{"compound": "monoclinic Mg2VO3", "space_group": "C2/m", "method": "DFT-HSE06", "largest spin moment on one atom [μB]": 2.348}
{"compound": "tetragonal Zr3MoRh2", "space_group": "P4/mmm", "method": "mBEEF", "remark": "doubtful: it includes the strain energy of another functional's geometry", "energy of formation [eV/atom]": -0.6}
{"compound": "monoclinic Li4Zn4As3P", "space_group": "Cm", "method": "DFT-r2SCAN", "mean electron mass [m_e]": 0.16}
{"compound": "CdSc3N", "space_group": "Pm-3m", "system": "on the lattice of MgSc3N", "method": "PET-OMat-S (machine-learned potential)", "lowest optical phonon at the zone centre (negative if imaginary) [cm⁻¹]": 126.1}